DFT results

amorphous In-Zn oxide (In:Zn = 1:3), O atom (neighbours Zn at 1.95 Å (which has 3 O), Zn at 1.98 Å (4 O), In at 2.09 Å (5 O), In at 2.13 Å (6 O); 2.78 Å from the defect) at an O vacancy (charge 0; the missing O was bonded to 2 In and 2 Zn; nearest metals Zn at 1.6 Å, In at 2.0 Å, Zn at 2.2 Å, In at 2.6 Å and Zn at 2.7 Å), 1 eV broadening, energy scale calibrated to ZnO's measured peak
functional: LAK with a full core hole on r2SCAN geometries
remark: such values missed their lab check; a learned potential made the glass; it may ionize in a larger cell
O K-edge XANES onset energy at σ = 0.25 Mb: 531.71 eV
spectral centroid E_c of the oxygen K-edge absorption in the range 528 to 548 eV: 538.75 eV
O K-edge NEXAFS peak position (1st of 2): 535.4 eV
energy position of oxygen K-edge XANES peak 2 of 2: 537.9 eV